Simulation summary

When rhombohedral Ni3Pb2S2 (R-3m, no. 166) (+1.5% biaxial strain in the (0001) plane) is calculated with r²SCAN, the strain energy per atom is 2.357 meV per atom and the average in-plane normal stress (+ tensile, − compressive) is 1.508 GPa.
We ran LDA on monoclinic Sc3AlN4 (C2/m, no. 12) (-2.4% biaxial strain in the (001) plane) and found that its strain energy per atom is 19.72 meV per atom and its average in-plane normal stress (+ tensile, − compressive) is -13.47 GPa.
When orthorhombic RuNbO4 (Cmmm, no. 65) (+1.6% uniaxial strain along [100]) is calculated with MACE-MPA-0 (machine-learned potential), the strain energy per atom is 2.300 meV per atom and the applied uniaxial stress (σ > 0 for tension) is 3.912 GPa.
When trigonal PtCuSn2 (P-3m1, no. 164) (+2% biaxial strain in the (0001) plane) is calculated with PET-OMat-S (machine-learned potential), the strain energy per atom is 7.119 meV per atom and the average in-plane normal stress (+ tensile, − compressive) is 2.837 GPa.